Simulation summary

r2SCAN+rVV10 gives the ligand transfer F* + SiI4 → I* + SiFI3, which hands I to a top Hf atom (originally bonded to 6 F) on (100) HfF₄ (surface unit cell of 1.52 nm²) (remark: this method missed its lab check on barriers) an activation barrier (from the adsorbed state) of 0.88 eV, a transition-state energy (relative to the separated reactants) of 0.18 eV and a reverse barrier (from the adsorbed products) of 0.87 eV. r2SCAN+rVV10 gives a freestanding anatase (I41/amd) TiO₂ (101) slab with 6 cation layers (dopants in the second cation layer: 1 La for Ti and 1 interstitial H in a bare 2×1 cell of 39 Å²) (remark: not checked against measurements) a mean change on doping in the bond vectors of cation layer 1 (counted from the face near the dopants) of 0.18 Å, a mean change on doping in the bond vectors of cation layer 2 (counted from the face near the dopants) of 0.45 Å, a mean change on doping in the bond vectors of cation layer 3 (counted from the face near the dopants) of 0.12 Å, a mean change on doping in the bond vectors of cation layer 4 (counted from the face near the dopants) of 0.05 Å, a mean change on doping in the bond vectors of cation layer 5 (counted from the face near the dopants) of 0.02 Å and a mean change on doping in the bond vectors of cation layer 6 (counted from the face near the dopants) of 0.01 Å. r2SCAN on HSE06 geometries predicts that Sn on Hf's site next to Y on Hf's site in monoclinic HfO2 (space group P21/c) (charge 0, spin 1/2, about C1 symmetry, nucleus: Sn with 6 O at 2.00 to 2.13 Å, part of the defect, 2.71 Å from the atom with the most spin) has a net spin on the atom (in its Voronoi cell) of -0.006 electrons. r2SCAN-D4/SMD//B3LYP-D4 predicts that cleavage of the Si–O bond in Si(CH₃)(OH)₂-OSiH₃, a molecular model of low-k organosilicate glass, by the OH⁻ ion in water (no explicit water beyond the model, etchant concentration 1 mol·L⁻¹, associative mechanism) (remark: this method missed its lab check; the change with temperature is unreliable; with so few waters the barrier may be far off) has a log10 of the Eyring rate per bond in s⁻¹ (80 °C, 1 mol/L of etchant) of 3.8. HSE06 gives substitutional aluminum adjacent to substitutional beryllium in diamond (carbon) (charge 0, spin 1/2, about Cs symmetry, nucleus: Al with 6 C at 1.87 to 2.22 Å and 1 Be at 1.94 Å, part of the defect, 1.97 Å from the atom with the most spin) (remark: the isotropic part lacks core polarization) a principal ²⁷Al hyperfine value (smallest in size) of -42.0 MHz, a principal ²⁷Al hyperfine value (middle in size) of -80.0 MHz and a principal ²⁷Al hyperfine value (largest in size) of -83.1 MHz. RPBE on r2SCAN+rVV10 geometries gives one Ti atom adsorbed on a freestanding 1H-MoS₂ monolayer bearing one upper-surface V_S, at 4% biaxial tension (remark: the same calculation in r2SCAN+rVV10 missed its lab check) a binding energy (at its deepest site, against the free atom, positive if bound) of 5.04 eV, an energy relative to the free atom (at the transition state for passing through) of -2.10 eV, an energy relative to an adatom on the pristine sheet (at its deepest site) of -2.76 eV and an energy relative to an adatom on the pristine sheet (at the transition state for passing through) of 0.18 eV. r2SCAN ΔSCF on HSE06 geometries predicts that an O atom (bonded to 1 Al at 1.81 Å and 2 Hf at 2.16 to 2.33 Å; bonded to the added Al; 1.9 Å into the monoclinic HfO2 from the interface) at an O vacancy with 2 Al in place of 2 Hf beside it (charge 0; 1.3 Å into the monoclinic HfO2 from the interface) in a stack of monoclinic HfO₂(001) film on an amorphous SiO₂ substrate (remark: atoms' shifts narrowly missed their lab check; one small model of the interface) has a core-level O 1s binding-energy shift (relative to the same atom without the defect) of -0.07 eV. RPBE//rev-vdW-DF2 predicts that the reaction Ti(CH3)2(Cp)* → Ti(CH3)2* + (Cp)* on Si/Ti-terminated C54-TiSi2(131) (axes a < b < c) (remark: a much lower path may exist; DFT didn't follow the whole path) has an activation barrier from the adsorbed reactant of 1.68 eV.